First-principles data

HISS gives a Si dangling bond (backed by three O) with added F near the interface of SiO2 on Si(001) (3.1 Å into the amorphous SiO2 from interface 1) (remark: one site in one model; the site was built around H, so may be tight; a lower structure may be missing; not checked against measurements) a reaction energy ΔE for passivation with a reservoir of F₂ molecules (Fermi level in the middle of the silicon band gap, negative when exothermic) of -6.52 eV and a ΔE_rxn for passivation (HF in, 1/2 H₂ out, E_F at Si midgap, neg. = exothermic) of -3.48 eV.
PBEsol + transition-state theory with r²SCAN vibrations predicts that the Co adatom on Si-terminated fluorite CoSi2(311) (ideal cut, lowest-energy termination) (remark: the same calculation in r2SCAN missed its lab check on pure metals' adatoms; its lowest form is Si vacancy plus Si adatom plus Co adatom; the vibrations may not be converged with the k-points; a lower path may exist; the vibrations' electronic state is unsure; this ideal face wouldn't be stable in equilibrium) has a log10 of the defect diffusion coefficient in cm²/s at 300 °C perpendicular to [01̄1] of -23.5, a log10 of the surface mass-transport diffusivity δD (cm³/s) at 100 °C across [01̄1], stoichiometric crystal of -52.8, a log10 of the surface mass-transport diffusivity δD (cm³/s) at 300 °C across [01̄1], stoichiometric crystal of -37.9 and a log10 of the surface mass-transport diffusivity δD (cm³/s) at 400 °C across [01̄1], stoichiometric crystal of -33.7.
transition-state theory with Eckart tunneling on r²SCAN-D4//ωB97X-D3(BJ) predicts that the gas-phase reaction HfCp2Cl2 + SiF(OH)(OSiH3)2 → Hf(OSiF(OSiH3)2)CpCl2 + CpH (second reactant: a molecular model of a silanol beside a fluoride; surface modeled: silica) (remark: not checked against measurements) has a log10(k_∞/cm³ molecule⁻¹ s⁻¹) at 100 °C of -21.6, a log10(k_∞/cm³ molecule⁻¹ s⁻¹) at 200 °C of -20.8, a log10(k_∞/cm³ molecule⁻¹ s⁻¹) at 300 °C of -20.2 and a log10(k_∞/cm³ molecule⁻¹ s⁻¹) at 400 °C of -19.8.
r²SCAN on r²SCAN+rVV10 geometries gives a surface O atom (bonded to 2 Al, and to W of the adsorbate; 0.3 Å above the adsorbate-free surface's top heavy atom) beside reacted WF6 (split into F4W (on Al and O) and 2 × F (on Al)) on bare, unpassivated (0001) surface of the α polymorph of Al₂O₃ (coverage 0.73 per nm²) (remark: other products may be lower; less sure, as electrons probably drifted into a level that the hole pulls down) a final-state partial charge on O from Bader analysis, including the charge of the core hole of -0.81 e.
DD-RSH-CAM predicts that Mo on the Sc site in ordered Sc₀.₁₂₅Al₀.₈₇₅N (Cm, monoclinic) (an ordered alloy) (remark: less sure for a partly filled d or f shell; a charge may not be stable) has a (2-/-) charge transition level above the VBM of 5.72 eV and a (2-/-) charge transition level below the CBM of 0.29 eV.
ωB97X-D3(BJ) predicts that gaseous TaHCl4⁻ (doublet, anion of: tetrachlorohydridotantalum) has a Hirshfeld partial charge on tantalum of 0.36 e, a Hirshfeld partial charge on hydrogen of -0.15 e, a minimum Hirshfeld charge on a single Cl atom of -0.36 e, a most positive Hirshfeld charge on a single Cl atom of -0.25 e, a Hirshfeld spin population on the Ta atom of 0.81 and a Hirshfeld spin population on the H atom of 0.01.
LAK on r²SCAN geometries gives an O atom (bonded to 2 In and 1 Ga; 3.27 Å from the defect) at interstitial H (charge +1; as a hydroxyl; nearest metals Zn at 2.5 Å, Zn at 2.6 Å, Ga at 2.7 Å, In at 2.7 Å and In at 2.9 Å) in amorphous oxide with a metal composition of In:Ga:Zn = 2:2:1 (remark: such values missed their lab check; a learned potential made the glass) a nuclear quadrupole coupling constant C_Q of ¹⁷O of 3.81 MHz.
ωB97M-V//r²SCAN+rVV10 predicts that tetrakis(tert-butoxo)hafnium adsorbed on amorphous Si3N4 with 4.3 NH2 and 4.3 NH per nm² (2.33 nm² cell) (remark: not checked against measurements; one patch of a glass that a learned potential made; the slab has a lower form) has a molecular adsorption energy (negative if bound) of -1.70 eV.